First-principles data

Compound	Space group	System	Method	Remark	Result	experiment
calcium tetraborate (CaB4O7)	Cmcm, orthorhombic	-	SevenNet-0 (machine-learned potential)	-	shear modulus (Hill average) 95.72 GPa; Young's modulus (Hill average) 243.5 GPa; Poisson's ratio (Hill average) 0.272; longitudinal speed of sound in a polycrystal 9.784 km/s; transverse speed of sound in a polycrystal 5.475 km/s; elastic Debye temperature 890.3 K	-
RbIrF6	R-3m	-	SevenNet-0 (machine-learned potential)	-	shear modulus (Hill average) 3.32 GPa; Young's modulus (Hill average) 9.26 GPa; elastic constant C11 21.98 GPa; elastic constant C12 12.34 GPa; elastic constant C13 8.45 GPa; elastic constant C33 29.29 GPa	-
C4H20B4Cl2N2O6	P-1, triclinic	P = 3 GPa	rVV10	-	shear modulus (Hill average) 9.86 GPa; Young's modulus (Hill average) 26.98 GPa; Poisson's ratio (Hill average) 0.368	-
CsIrS2	R3m, rhombohedral	-	MACE-MPA-0 (machine-learned potential)	-	shear modulus (Hill average) 37.62 GPa; Young's modulus (Hill average) 95.32 GPa; elastic constant C11 137.4 GPa; elastic constant C12 46.62 GPa; elastic constant C13 33.34 GPa; elastic constant C33 116.2 GPa	-
In6AlAs5Sb2	R3m, rhombohedral	-	PET-OMAD-S (machine-learned potential)	-	shear modulus (Hill average) 23.39 GPa; Young's modulus (Hill average) 60.70 GPa; elastic constant C11 84.36 GPa; elastic constant C12 34.00 GPa; elastic constant C13 29.29 GPa; elastic constant C33 95.57 GPa	-
CoPt6In	P4/mmm, tetragonal	-	MACE-MPA-0 (machine-learned potential)	not the ground state	shear modulus (Hill average) 66.97 GPa; Young's modulus (Hill average) 181.7 GPa; elastic constant C11 275.4 GPa; elastic constant C12 180.1 GPa; elastic constant C13 180.2 GPa; elastic constant C33 267.6 GPa	-
RbCoSe2	C2/c, monoclinic	-	SevenNet-0 (machine-learned potential)	-	shear modulus (Hill average) 6.11 GPa; Young's modulus (Hill average) 15.58 GPa; highest zone-centre vibration of the computed cell 258.9 cm⁻¹; Poisson's ratio (Hill average) 0.276; longitudinal speed of sound in a polycrystal 2.187 km/s; transverse speed of sound in a polycrystal 1.216 km/s	-
WCo2Zn	P4/mmm	-	SevenNet-l3i5 (machine-learned potential)	doubtful: it relaxed to a cell whose proportions differ from the given one's by over 8%	shear modulus (Hill average) 80.25 GPa; Young's modulus (Hill average) 219.9 GPa; elastic constant C11 453.4 GPa; elastic constant C12 192.9 GPa; elastic constant C13 223.5 GPa; elastic constant C33 356.3 GPa	-
AlIn4Sb3As2	R3m, rhombohedral	-	PET-OMat-S (machine-learned potential)	-	shear modulus (Hill average) 20.56 GPa; Young's modulus (Hill average) 53.28 GPa; elastic constant C11 74.71 GPa; elastic constant C12 30.86 GPa; elastic constant C13 24.26 GPa; elastic constant C33 83.27 GPa	-
lanthanum orthochromite (LaCrO3)	Imma, orthorhombic	-	GGA-PBEsol	-	shear modulus (Hill average) 52.34 GPa; Young's modulus (Hill average) 143.9 GPa; largest spin moment on one atom 2.268 μB; Poisson's ratio (Hill average) 0.375; longitudinal speed of sound in a polycrystal 6.125 km/s	LaCrO3 (Pnma): ordered moment 2.45 μB (for Cr, 4.2 K)
dialuminum trisulfide (Al2S3)	I41md, tetragonal	-	PET-OMAD-S (machine-learned potential)	-	shear modulus (Hill average) 21.11 GPa; Young's modulus (Hill average) 51.54 GPa; elastic constant C11 76.30 GPa; elastic constant C12 14.07 GPa; elastic constant C13 12.75 GPa; elastic constant C33 50.34 GPa	-
copper selenophosphate (Cu3PSe4)	I-42m, tetragonal	-	vdW-DF3-opt1	-	shear modulus (Hill average) 27.36 GPa; Young's modulus (Hill average) 73.13 GPa; elastic constant C11 98.37 GPa; elastic constant C12 61.81 GPa; elastic constant C13 64.11 GPa; elastic constant C33 93.67 GPa	-
Al2SnSe	I-42d, tetragonal	-	GGA-PBEsol	-	shear modulus (Hill average) 24.16 GPa; Young's modulus (Hill average) 62.56 GPa; elastic constant C11 70.48 GPa; elastic constant C12 42.72 GPa; elastic constant C13 39.04 GPa	-
Cs2PtF5	P4/mmm	-	PET-MAD-S 1.6 (machine-learned potential)	-	shear modulus (Hill average) 12.30 GPa; Young's modulus (Hill average) 31.35 GPa; elastic constant C11 32.54 GPa; elastic constant C12 5.77 GPa; elastic constant C13 14.62 GPa; elastic constant C33 111.3 GPa	-
Mg2Hg2S3Se	R3m	-	PET-OMAD-S (machine-learned potential)	-	shear modulus (Hill average) 13.91 GPa; Young's modulus (Hill average) 38.42 GPa; elastic constant C11 78.88 GPa; elastic constant C12 45.68 GPa; elastic constant C13 38.85 GPa; elastic constant C33 80.42 GPa	-
BaCa2Al2Ga2	R-3m	-	PET-OMat-S (machine-learned potential)	-	shear modulus (Hill average) 26.06 GPa; Young's modulus (Hill average) 61.59 GPa; elastic constant C11 83.78 GPa; elastic constant C12 15.49 GPa; elastic constant C13 17.54 GPa; elastic constant C33 38.86 GPa	-